First-principles data

Pb2ZrSnO6 (Amm2), -2.25% biaxial strain in the (100) plane by PBEsol -> volume 13.7 Å³/atom
ordered Hf0.5Zr0.5WMo (Imm2, No. 44) by r2SCAN -> formation energy -0.16 eV/atom